Simulation summary

Within LDA, orthorhombic Ag₂I₅Rb₃ in Immm, orthorhombic is found to have an electron effective mass of 0.26 electron masses.
Within r2SCAN+D3(BJ), monoclinic ordered SnS₀.₅Te₀.₅Se in Cm, monoclinic is found to have an electron effective mass of 0.49 electron masses.
AgAuZnCl4 in I-4 was studied in TM (remark: doubtful: it relaxed to a cell whose proportions differ from the given one's by over 8%), where its electron effective mass equals 0.33 electron masses.
rhombohedral Ga₅InP₇Sc in R3m, rhombohedral was studied in HSE06 (remark: doubtful), where its electron effective mass equals 1.69 electron masses.
MgThI4Br2 in C2/m was studied in r2SCAN+D3(BJ) (remark: doubtful), where its electron effective mass equals 1.40 electron masses.
Lu2TaNbSe8 in P2 was studied in LDA (remark: doubtful: the gap is so narrow that the bands may be inverted), where its electron effective mass equals 1.02 electron masses.
triclinic ordered HfTe₀.₅Se₀.₅S₄ in P1̄, triclinic was studied in HSE06+D3(BJ), where its electron effective mass equals 0.21 electron masses.
Within PBEsol, tetragonal B₂NP in P4̄m2, tetragonal (biaxial ε∥ = +2.4%, (001) plane) (remark: doubtful: the gap is so narrow that the bands may be inverted) is found to have an electron effective mass of 0.26 electron masses.
Within r²SCAN, orthorhombic CdHgS₃Zn in Pmm2, orthorhombic is found to have an electron effective mass of 0.12 electron masses.
Within PBEsol, orthorhombic ordered Cd₀.₅Mg₀.₅Se₀.₂₅Te₀.₇₅ in Pmm2, orthorhombic is found to have an electron effective mass of 0.12 electron masses.
Within vdW-DF-cx, orthorhombic SSc₂Se₂ in Immm, orthorhombic is found to have an electron effective mass of 0.43 electron masses.
Within TM, monoclinic F₈MoOW in Cm, monoclinic (remark: doubtful) is found to have an electron effective mass of 3.74 electron masses.
Within r²SCAN, orthorhombic CuKS in Pnma, orthorhombic is found to have an electron effective mass of 0.52 electron masses.
Within WC, Ga4SeSTe4 in P1 is found to have an electron effective mass of 0.21 electron masses.
monoclinic ordered RbIBr₀.₅Cl₀.₅ in Cm, monoclinic ((1,1) superlattice) was studied in r²SCAN, where its electron effective mass equals 0.92 electron masses.
Within r²SCAN, K3Au2Br in P4/mmm is found to have an electron effective mass of 0.32 electron masses.